First-principles data

Task: estimate the HISS result for the Tc_{Al} defect in corundum (aluminum(III) oxide) (spin-polarized, total moment 1 μB at charge state -1 and 0 μB at charge state -2) (remark: a lower electronic state was found; such values missed their lab check).
Answer: Eem for electron capture at q = -1 (vertical, if radiative) 0.57 eV, vertical photoionization energy for electron emission from charge state -2 3.13 eV, photon energy of vertical emission on hole capture at charge -2, if radiative 6.31 eV and vertical optical transition energy for hole ionization at q = -1 8.87 eV

Q: What does HISS give for Ca_{Ga}-V_{O} in beta-gallium sesquioxide in C2/m (CN(O site) = 3 Ga at 1.91 Å on average, CN(Ga site) = 6 O at 2.00 Å on average, total moment 1 μ_B in the 0 charge state and 0 μ_B in the -1 charge state, using the metastable structure of the -1 charge state) (remark: one charge is never the lowest (negative U); the host also self-traps holes; such values missed their lab check)?
A: The photon energy of vertical emission on hole capture at charge -1, if radiative is 2.42 eV and the vertical optical transition energy for hole ionization at q = 0 is 5.32 eV.

Task: estimate the r2SCAN meta-GGA result for C on O's site next to a vacancy of O in monoclinic HfO2 in P21/c (on the O site with 4 Hf neighbours at a mean 2.20 Å and the O site with 4 Hf neighbours at a mean 2.20 Å, net spin 1 μB at charge -1 and 0 μB at charge -2, in a metastable form at charge -1) (remark: the host also self-traps holes; such energies were too low in their lab check).
Answer: photon energy of vertical emission on hole capture at charge -2, if radiative 2.78 eV and vertical optical transition energy for hole ionization at q = -1 4.44 eV

Task: estimate the HISS result for N_{Si}-Zn_{Si} in diamond cubic elemental silicon (spin-polarized, total moment 1 μB at charge state 0 and 0 μB at charge state -1) (remark: such values missed their lab check).
Answer: Eem for electron capture at q = 0 (vertical, if radiative) 0.85 eV, vertical photoionization energy for electron emission from charge state -1 1.23 eV, photon energy of vertical emission on hole capture at charge -1, if radiative 0.20 eV and vertical optical transition energy for hole ionization at q = 0 0.57 eV

Q: What does HISS give for Fe on Mg's site in MgO in Fm-3m (net spin 4 μB at charge +2 and 5 μB at charge +1) (remark: such values missed their lab check)?
A: The Eem for electron capture at q = +2 (vertical, if radiative) is 5.79 eV and the vertical optical transition energy for hole ionization at q = +2 is 2.02 eV.

Q: What does r2SCAN meta-GGA give for Si_{Al}-V_{Al} in wurtzite aluminium nitride in P6₃mc (spin magnetic moments of 2 and 3 μB in charge states +2 and +1, respectively, metastable in charge state +2) (remark: may be a broken-symmetry spin state; the spin is unsure; the pair isn't bound at some charges; one charge would lose its carrier to a band; such energies were too low in their lab check)?
A: The Eem for electron capture at q = +2 (vertical, if radiative) is 4.76 eV and the vertical optical transition energy for hole ionization at q = +2 is 0.15 eV.

Q: What does r2SCAN meta-GGA give for the V_{Ge} defect in rutile germanium(IV) oxide in P4₂/mnm (spin-polarized, total moment 1 μB at charge state -3 and 0 μB at charge state -4) (remark: such energies were too low in their lab check)?
A: The Eem for electron capture at q = -3 (vertical, if radiative) is 0.70 eV, the vertical photoionization energy for electron emission from charge state -4 is 1.70 eV, the photon energy of vertical emission on hole capture at charge -4, if radiative is 0.80 eV and the vertical optical transition energy for hole ionization at q = -3 is 1.81 eV.

Task: estimate the DD-r2SCAN result for the Al_{Hf} defect in hafnium zirconate in Pc (spin-polarized, total moment 1 μB at charge state 0 and 0 μB at charge state -1) (remark: the same atoms are lower as another defect; the host also self-traps holes; such values missed their lab check).
Answer: photon energy of vertical emission on hole capture at charge -1, if radiative 0.13 eV and vertical optical transition energy for hole ionization at q = 0 3.03 eV

Task: estimate the r2SCAN meta-GGA result for C on O's site in hexagonal La2O3 in P-3m1 (net spin 0 μB at charge +4 and 1 μB at charge +3, in a metastable form at charge +4) (remark: one charge is never the lowest (negative U); such energies were too low in their lab check).
Answer: Eem for electron capture at q = +4 (vertical, if radiative) 1.13 eV and vertical photoionization energy for electron emission from charge state +3 3.52 eV

Q: What does HISS give for Ag on In's site in bixbyite In2O3 in Ia-3 (on the In site with 6 O neighbours at a mean 2.19 Å, net spin 0 μB at charge 0 and 1 μB at charge -1) (remark: such values missed their lab check)?
A: The Eem for electron capture at q = 0 (vertical, if radiative) is 0.14 eV and the vertical photoionization energy for electron emission from charge state -1 is 2.51 eV.

Task: estimate the HISS result for Al_{Ga}-V_{Ga} in wurtzite gallium mononitride in P6₃mc (spin magnetic moments of 2 and 3 μB in charge states +1 and 0, respectively, metastable in charge state +1) (remark: may be a broken-symmetry spin state; the spin is unsure; such values missed their lab check).
Answer: Eem for electron capture at q = +1 (vertical, if radiative) 2.23 eV, vertical photoionization energy for electron emission from charge state 0 3.55 eV, photon energy of vertical emission on hole capture at charge 0, if radiative 0.51 eV and vertical optical transition energy for hole ionization at q = +1 1.83 eV

Task: estimate the r2SCAN meta-GGA result for Ag on Zn's site in zinc-blende ZnSe in F-43m (net spin 1 μB at charge 0 and 0 μB at charge -1) (remark: such energies were too low in their lab check).
Answer: Eem for electron capture at q = 0 (vertical, if radiative) 1.48 eV, vertical photoionization energy for electron emission from charge state -1 1.69 eV, photon energy of vertical emission on hole capture at charge -1, if radiative 0.18 eV and vertical optical transition energy for hole ionization at q = 0 0.40 eV